Calculated properties

At the rev-vdW-DF2 level, the reaction CH2CHCCH* → CHCHCCH* + H* on Si-terminated IrSi(011) (axes b < a < c) (remark: this method missed its lab check) shows an activation energy from the adsorbed reactant of 0.72 eV and a transition-state energy referenced to the vapour-phase reactant of -2.10 eV.
At the RPBE//rev-vdW-DF2 level, the reaction CHC* → C2* + H* on Al-terminated θ-CuAl2(001) (remark: the surface itself rearranges) shows an activation energy from the adsorbed reactant of 0.94 eV.
According to r2SCAN+rVV10//rev-vdW-DF2, dissociation of adsorbed SiHBr3 into SiHBr2* and Br* on Si-terminated Mo3Si(110) (remark: the same calculation in rev-vdW-DF2 missed its lab check; it probably has a faster way to split; DFT didn't follow the whole path) has an activation energy from the adsorbed reactant of 0.03 eV and a transition-state energy referenced to the vapour-phase reactant of -0.61 eV.
At the rev-vdW-DF2 level, the reaction H2* → 2 H* on Ru/Si-terminated CsCl-type RuSi(110) (remark: this method missed its lab check) shows an activation energy from the adsorbed reactant of 0.09 eV and a transition-state energy referenced to the vapour-phase reactant of -0.25 eV.
At the r2SCAN+rVV10//rev-vdW-DF2 level, cyclo[CH2CH2CHCHCH]* → CpH* + H* on Si-terminated CoSi2(111) (remark: the same calculation in rev-vdW-DF2 missed its lab check) shows an activation energy from the adsorbed reactant of 0.83 eV.
According to r2SCAN+rVV10//rev-vdW-DF2, the elementary step SiF2CH3* + * → CH3* + SiF2* on Ir(111) (remark: the same calculation in rev-vdW-DF2 missed its lab check) has an activation energy from the adsorbed reactant of 0.32 eV.
According to rev-vdW-DF2, the splitting of surface-bound Mo(OH)N into surface-bound MoON and one hydrogen adatom on the (001) face of beta-Mo2N terminated by molybdenum and nitrogen (remark: this method missed its lab check) has an activation energy from the adsorbed reactant of 1.20 eV.
At the RPBE//rev-vdW-DF2 level, the reaction CH3CC* → CH2CC* + H* on Al/Ir-terminated IrAl(110) shows an activation energy from the adsorbed reactant of 1.08 eV.
At the r2SCAN+rVV10//rev-vdW-DF2 level, the reaction CH* → C* + H* on Si-terminated tetragonal WSi2(112) (remark: the same calculation in rev-vdW-DF2 missed its lab check; the surface itself rearranges) shows an activation energy from the adsorbed reactant of 2.04 eV.
At the RPBE//rev-vdW-DF2 level, the surface reaction MoOCl2_ads → MoOCl_ads + Cl_ads on tetragonal MoSi2(110) terminated by both Mo and Si atoms (remark: the saddle has no imaginary mode on a rigid slab; the top lies below the separated reactants or products) shows an activation energy from the adsorbed reactant of -0.05 eV.
At the RPBE//rev-vdW-DF2 level, the reaction cyclo[CH2CH2CH2CH2CH2CH2]* → cyclo[CH2CH2CH2CH2CH2CH]* + H* on Ru(0001) (remark: the reactant is unbound in this method, so this means little) shows an activation energy from the adsorbed reactant of 0.97 eV.
At the optB88-vdW//rev-vdW-DF2 level, the elementary step Ti(NH2)Cl2* → Ti(NH2)Cl* + Cl* at the N/Ti-terminated (100) surface of TiN (remark: the same calculation in rev-vdW-DF2 missed its lab check) shows an activation energy from the adsorbed reactant of 0.82 eV.
According to optB88-vdW//rev-vdW-DF2, the reaction SiF3I* → SiF2I* + F* on Si-terminated PtSi(011) (axes b < a < c) (remark: the same calculation in rev-vdW-DF2 missed its lab check; further bonds break past the saddle) has an activation energy from the adsorbed reactant of 0.83 eV and a transition-state energy referenced to the vapour-phase reactant of 0.38 eV.
According to rev-vdW-DF2, dissociation of adsorbed Ta(CH3) into Ta(CH2)* and H* on Al-terminated Al3Ta(110) (remark: this method missed its lab check; the barrier may be too low, as DFT didn't follow the whole path) has an activation energy from the adsorbed reactant of 0.66 eV.
At the r2SCAN+rVV10//rev-vdW-DF2 level, the reaction AlF3* → AlF2* + F* on Rh(211) (remark: the same calculation in rev-vdW-DF2 missed its lab check; the slab's lower magnetic state isn't used) shows an activation energy from the adsorbed reactant of 0.82 eV and a transition-state energy referenced to the vapour-phase reactant of -1.41 eV.
At the rev-vdW-DF2 level, CH3CH(CH2)CH3* -> CH3C(CH2)CH3* + H* on γ-TiAl(110) with Al termination (remark: this method missed its lab check) shows an activation energy from the adsorbed reactant of 0.88 eV.
At the r2SCAN+rVV10//rev-vdW-DF2 level, *Ti(CH3)Cl2 → *TiCl2 + *CH3 on the Si-terminated (111) facet of C54-TiSi2 (remark: the same calculation in rev-vdW-DF2 missed its lab check; a pose that displaces a surface atom is lower; the top lies below the separated reactants or products) shows an activation energy from the adsorbed reactant of -0.05 eV.
At the optB88-vdW//rev-vdW-DF2 level, the H-elimination step cyclo[C(CH2CH3)CH2CH2CH2CHCH]* → cyclo[C(CH2CH3)CH2CH2CHCHCH]* + H* on an Mo(110) slab (remark: the same calculation in rev-vdW-DF2 missed its lab check) shows an activation energy from the adsorbed reactant of 0.28 eV.
At the rev-vdW-DF2 level, the elementary step CH3CH(CH3)CH3* → CH3CH(CH2)CH3* + H* at the Al/Ni-terminated (110) surface of NiAl (remark: this method missed its lab check) shows an activation energy from the adsorbed reactant of 1.39 eV and a transition-state energy referenced to the vapour-phase reactant of 1.02 eV.
At the r2SCAN+rVV10//rev-vdW-DF2 level, the reaction Ni(dmap)2* → Ni(CH3N(CH2)CH2CH(CH3)O)(dmap)* + H* on Ni(111) (dmap: 1-dimethylamino-2-propoxide) (remark: the same calculation in rev-vdW-DF2 missed its lab check) shows an activation energy from the adsorbed reactant of 0.89 eV and a transition-state energy referenced to the vapour-phase reactant of -2.09 eV.
According to optB88-vdW//rev-vdW-DF2, the reaction Rh(Me-amd)(CO)* → Rh(CO)* + Me-amd* on Si-terminated MnP-type RhSi(011) (axes b < a < c) (Me-amd: N,N'-dimethylacetamidinate) (remark: the same calculation in rev-vdW-DF2 missed its lab check) has an activation energy from the adsorbed reactant of 0.42 eV.
According to r2SCAN+rVV10//rev-vdW-DF2, Ta(NH2)(HF)F* dissociation into Ta(NH2)F* + HF* on the nitrogen-terminated (10-11) surface of ε-TaN (remark: the same calculation in rev-vdW-DF2 missed its lab check; freeing the products takes more than this barrier; a reactant or product has no intact minimum) has an activation energy from the adsorbed reactant of 0.10 eV.
At the optB88-vdW//rev-vdW-DF2 level, dissociation of adsorbed SiHCl3 into SiCl3* and H* on Si-terminated NiSi2(111) (remark: the same calculation in rev-vdW-DF2 missed its lab check) shows an activation energy from the adsorbed reactant of 0.55 eV and a transition-state energy referenced to the vapour-phase reactant of 0.05 eV.
According to r2SCAN+rVV10//rev-vdW-DF2, the reaction acac* → CH3CCHC(CH3)O* + O* on Al-terminated RuAl(100) (acac: acetylacetonate) (remark: the same calculation in rev-vdW-DF2 missed its lab check) has an activation energy from the adsorbed reactant of 0.67 eV.
At the r2SCAN+rVV10//rev-vdW-DF2 level, dissociation of adsorbed HCHO into HCO* and H* on Si-terminated NbSi2(10-12) (remark: the same calculation in rev-vdW-DF2 missed its lab check; the surface itself rearranges) shows an activation energy from the adsorbed reactant of 1.22 eV and a transition-state energy referenced to the vapour-phase reactant of -0.89 eV.
According to rev-vdW-DF2, the reaction Si(CH3)2(OC(CH3)(CHC(CH3)(O)))* → acac* + Si(CH3)2* on Co(0001) (acac: acetylacetonate) (remark: this method missed its lab check) has an activation energy from the adsorbed reactant of 0.69 eV.
At the RPBE//rev-vdW-DF2 level, the elementary step Al(N(CH3)2)Cl2* → N(CH3)2* + AlCl2* on Al3Ti(110) with Al termination shows an activation energy from the adsorbed reactant of 0.85 eV and a transition-state energy referenced to the vapour-phase reactant of -0.44 eV.
According to optB88-vdW//rev-vdW-DF2, the bond scission of adsorbed CH2CHCH that gives CHCHCH* and H* on copper (111) (remark: the same calculation in rev-vdW-DF2 missed its lab check) has an activation energy from the adsorbed reactant of 1.10 eV.
According to r2SCAN+rVV10//rev-vdW-DF2, the elementary step CHOH* → HCO* + H* at the Al/Sc-terminated (111) surface of Al3Sc (remark: the same calculation in rev-vdW-DF2 missed its lab check) has an activation energy from the adsorbed reactant of 0.77 eV.